Calculated properties

According to PW6B95-D3(BJ)//ωB97X-D3(BJ), the product-complex minimum on the gas-phase potential energy surface for MoF6 + SiH(NH2)3 → MoHF5 + SiF(NH2)3 (singlet; second reactant: a molecular model of a hydride on nitride; surface modeled: silicon nitride) (remark: not checked against measurements) has an enthalpy at 298 K relative to the separated reactants of -148.7 kJ/mol.
At the r²SCAN-D4//ωB97X-D3(BJ) (ωB97X-V for some structures) level, the precursor complex in the gas-phase ligand metathesis of MoOF4 with Al(CH3)2Cl giving MoOClF3 and Al(CH3)2F (multiplicity: singlet) (remark: not checked against measurements) shows an enthalpy at 298 K relative to the separated reactants of -62.3 kJ/mol.
According to ωB97M-V//ωB97X-D3(BJ), the reactant complex of the gas-phase reaction Ru(chd)(CO)2 + SiH3OH → RuH(OSiH3)(chd)(CO)2 (singlet; second reactant: a molecular model of a lone silanol, in its smallest model; surface modeled: silica; chd: 1,3-cyclohexadiene) (remark: not checked against measurements) has an enthalpy at 298 K relative to the separated reactants of -117.6 kJ/mol.
At the PBE0-D3(BJ)//ωB97X-D3(BJ) level, the product complex of the gas-phase ligand exchange Ir(acac)(CO)2 + BH3 → IrH(CO)2 + BH2OC(CH3)(CHC(CH3)(O)) (singlet; acac: acetylacetonate) (remark: not checked against measurements) shows an enthalpy at 298 K relative to the separated reactants of -121.6 kJ/mol.
According to ωB97M-V//ωB97X-D3(BJ), the reactant complex of the gas-phase abstraction MoHCp(CO)3 + H → MoCp(CO)3 + H2 (calculated as a doublet) (remark: not checked against measurements) has an enthalpy at 298 K relative to the separated reactants of 0.7 kJ/mol.
According to r²SCAN-D4//ωB97X-D3(BJ), the product-side complex on the gas-phase silylation pathway from Nb(CH3O)5 + SiH4 to Nb(CH3O)4(SiH3) + CH3OH (multiplicity: singlet) (remark: not checked against measurements) has an enthalpy at 298 K relative to the separated reactants of 75.8 kJ/mol.
At the PW6B95-D3(BJ)//ωB97X-D3(BJ) level, the pre-reactive complex for Si(CH3)3(OCH3) + cyclo-(OSiH2OSiH2) → Si(CH3)3(OSiH2OSiH2OCH3) (gas phase) (singlet; second reactant: a molecular model of a siloxane ring of two Si; surface modeled: silica) (remark: not checked against measurements) shows an enthalpy at 298 K relative to the separated reactants of -31.0 kJ/mol.
According to r²SCAN-D4//ωB97X-D3(BJ), an intermediate of the gas-phase protolysis PtCl2(CO)2 + CH3CH(CH3)OH → Pt(CH3CH(CH3)O)Cl(CO)2 + HCl (singlet spin state, no reacting bonds other than H–O (old) and Pt–O (new)) (remark: not checked against measurements) has an enthalpy at 298 K relative to the separated reactants of 57.4 kJ/mol.
According to r²SCAN-D4//ωB97X-D3(BJ) (ωB97X-V for some structures), the pre-reactive complex of RuOF4 and H2O in their gas-phase addition to form Ru(OH)2F4 (multiplicity: singlet) (remark: not checked against measurements) has an enthalpy at 298 K relative to the separated reactants of -52.1 kJ/mol.
At the r²SCAN-D4//ωB97X-D3(BJ) level, the product complex of the gas-phase protolysis Ir(EtCp)(chd) + N2H4 → Ir(NH2NH)(chd) + EtCpH (singlet; EtCpH: 1-ethylcyclopentadiene, chd: 1,3-cyclohexadiene) (remark: not checked against measurements) shows an enthalpy at 298 K relative to the separated reactants of 55.1 kJ/mol.
According to PBE0-D3(BJ)//ωB97X-D3(BJ), an oxidative-addition intermediate for Ni(PF3)3(g) + HI(g) → NiHI(PF3)3(g) (in the singlet state, with the new bonds and those yet to be cleaved) (remark: not checked against measurements) has an enthalpy at 298 K relative to the separated reactants of -67.5 kJ/mol.
According to PW6B95-D3(BJ)//ωB97X-D3(BJ), the product complex of the gas-phase silylation WBr5 + Si2H6 → W(SiH3)Br4 + SiH3Br (doublet) (remark: not checked against measurements; strong spin-orbit coupling is left out) has an enthalpy at 298 K relative to the separated reactants of -46.1 kJ/mol.
According to r²SCAN-D4//ωB97X-D3(BJ), the entrance-channel complex for gas-phase formation of Pt(SiClF2)Cl(CO)2 from PtCl2(CO)2 and SiF2 by insertion (multiplicity: singlet) (remark: not checked against measurements) has an enthalpy at 298 K relative to the separated reactants of -30.0 kJ/mol.
According to PBE0-D3(BJ)//ωB97X-D3(BJ), the reactant complex of the gas-phase ligand exchange Rh(CH2CHCHCH2)Cp + Al(CH3)3 → Rh(CH2CHCHCH2)(CH3) + Al(CH3)2Cp (singlet) (remark: not checked against measurements) has an enthalpy at 298 K relative to the separated reactants of -43.7 kJ/mol.
At the r²SCAN-D4//ωB97X-D3(BJ) level, the product-side complex on the gas-phase ligand-exchange pathway from Ga(CH3)3 + TiCl4 to Ga(CH3)2Cl + Ti(CH3)Cl3 (multiplicity: singlet) (remark: not checked against measurements) shows an enthalpy at 298 K relative to the separated reactants of -41.3 kJ/mol.
According to ωB97M-V//ωB97X-D3(BJ), an intermediate in the gas-phase ligand-exchange reaction TaF5 + BH3 → TaHF4 + BH2F (in the singlet state, with the new bonds and those yet to be cleaved) (remark: not checked against measurements) has an enthalpy at 298 K relative to the separated reactants of -56.6 kJ/mol.
At the r²SCAN-D4//ωB97X-D3(BJ) level, the reactant complex of the gas-phase reaction Si(CH3)3(OCH3) + B(OH)(OSiH3)2 → Si(CH3)3(OB(OSiH3)2) + CH3OH (singlet; second reactant: a molecular model of boron's hydroxyl; surface modeled: silica) (remark: not checked against measurements) shows an enthalpy at 298 K relative to the separated reactants of -35.4 kJ/mol.
At the PBE0-D3(BJ)//ωB97X-D3(BJ) level, the reactant complex of the gas-phase ligand exchange Cu(iPr-amd) + BH3 → CuH + BH2N(C(CH3)(NCH(CH3)2))(CH(CH3)2) (singlet; iPr-amd: N,N'-diisopropylacetamidinate) (remark: not checked against measurements) shows an enthalpy at 298 K relative to the separated reactants of -132.5 kJ/mol.
According to PBE0-D3(BJ)//ωB97X-D3(BJ), the reactant complex of the gas-phase reaction MoCl5 + Si(OOH)(OSiH3)3 → Mo(OOSi(OSiH3)3)Cl4 + HCl (doublet; second reactant: a molecular model of a hydroperoxide; surface modeled: silica) (remark: not checked against measurements) has an enthalpy at 298 K relative to the separated reactants of -70.1 kJ/mol.
At the r²SCAN-D4//ωB97X-D3(BJ) level, the product-side complex on the gas-phase ligand-exchange pathway from AlH(CH3)2 + AlI3 to AlH(CH3)I + Al(CH3)I2 (multiplicity: singlet) (remark: not checked against measurements) shows an enthalpy at 298 K relative to the separated reactants of -149.7 kJ/mol.
At the PBE0-D3(BJ)//ωB97X-D3(BJ) level, the Al(CH3)3···Si(OOH)(OSiH3)3 reactant complex leading to Al(OOSi(OSiH3)3)(CH3)2 and CH4 in the gas phase (singlet; second reactant: a molecular model of a hydroperoxide; surface modeled: silica) (remark: not checked against measurements) shows an enthalpy at 298 K relative to the separated reactants of -77.4 kJ/mol.
At the ωB97M-V//ωB97X-D3(BJ) level, the reactant complex of the gas-phase reaction Mo(MeCp)(CO)(NO) + SiH3OH → MoH(OSiH3)(MeCp)(CO)(NO) (singlet; second reactant: a molecular model of a lone silanol, in its smallest model; surface modeled: silica) (remark: not checked against measurements) shows an enthalpy at 298 K relative to the separated reactants of -159.4 kJ/mol.
At the PBE0-D3(BJ)//ωB97X-D3(BJ) level, the reactant complex of the gas-phase reaction Al(CH3)3 + cyclo[NHSiH2NHSiH2] → Al(cyclo[NSiH2NHSiH2])(CH3)2 + CH4 (singlet; second reactant: a molecular model of a silazane ring of two Si; surface modeled: silicon nitride) (remark: not checked against measurements; a structure keeps a stray imaginary mode) shows an enthalpy at 298 K relative to the separated reactants of -88.0 kJ/mol.
At the PW6B95-D3(BJ)//ωB97X-D3(BJ) level, an intermediate of the gas-phase oxidative addition IrCp(CO) + SiH2Cl2 → IrH(SiHCl2)Cp(CO) (triplet, with both the old and the new bonds, off the path) (remark: not checked against measurements; strong spin-orbit coupling is left out) shows an enthalpy at 298 K relative to the separated reactants of -21.4 kJ/mol.
According to r²SCAN-D4//ωB97X-D3(BJ), the reactant complex of the gas-phase insertion Ni(tmeda)Cl2 + SiH2 → Ni(SiH2Cl)(tmeda)Cl (triplet; tmeda: tetramethylethylenediamine) (remark: not checked against measurements) has an enthalpy at 298 K relative to the separated reactants of -137.0 kJ/mol.
At the ωB97M-V//ωB97X-D3(BJ) level, the product-side complex on the gas-phase ligand-exchange pathway from AlF3 + AlH3 to AlHF2 + AlH2F (multiplicity: singlet) (remark: not checked against measurements) shows an enthalpy at 298 K relative to the separated reactants of -208.8 kJ/mol.
At the PW6B95-D3(BJ)//ωB97X-D3(BJ) level, an intermediate of the gas-phase silylation Rh(C2H4)2(acac) + SiH4 → Rh(C2H4)2(SiH3) + Hacac (singlet, whose only reacting bonds are the old Rh-O and the new Rh-Si; Hacac: acetylacetone (enol), acac: acetylacetonate) (remark: not checked against measurements) shows an enthalpy at 298 K relative to the separated reactants of 11.5 kJ/mol.
At the ωB97M-V//ωB97X-D3(BJ) level, the product complex of the gas-phase ligand exchange Ni(tmeda)Cl2 + AlH3 → NiH(tmeda)Cl + AlH2Cl (triplet; tmeda: tetramethylethylenediamine) (remark: not checked against measurements) shows an enthalpy at 298 K relative to the separated reactants of -143.4 kJ/mol.
According to ωB97M-V//ωB97X-D3(BJ), the reactant complex of the gas-phase reaction Si(CH3)3(OCH3) + Si(O)(OSiH3)2 → Si(CH3)3(OSi(OCH3)(OSiH3)2) (singlet; second reactant: a molecular model of a silanone, which is an Si=O; surface modeled: silica) (remark: not checked against measurements) has an enthalpy at 298 K relative to the separated reactants of -142.9 kJ/mol.
According to PW6B95-D3(BJ)//ωB97X-D3(BJ), the reactant complex of the gas-phase protolysis NiCp2 + HCOOH → Ni(HCOO)Cp + CpH (triplet spin state) (remark: not checked against measurements) has an enthalpy at 298 K relative to the separated reactants of -17.3 kJ/mol.
According to PW6B95-D3(BJ)//ωB97X-D3(BJ), the reactant complex of the gas-phase protolysis Cu(acac)2 + CH3OH → Cu(CH3O)(acac) + Hacac (doublet; Hacac: acetylacetone (enol), acac: acetylacetonate) (remark: not checked against measurements) has an enthalpy at 298 K relative to the separated reactants of -27.0 kJ/mol.
At the PBE0-D3(BJ)//ωB97X-D3(BJ) level, the reactant complex (RC) of the protolysis TaF5(g) + HCl(g) → TaClF4(g) + HF(g) (multiplicity: singlet) (remark: not checked against measurements) shows an enthalpy at 298 K relative to the separated reactants of -22.3 kJ/mol.